First-principles data

Formula; Case; experiment; Method; Remark; Highest optical phonon frequency at Γ [cm-1]
zinc-blende aluminium phosphide; (110) in-plane biaxial strain of +2.4%; unstrained AlP (F-43m): zone-centre TO phonon = 54.6 meV (300 K); rSCAN; without LO-TO splitting; 428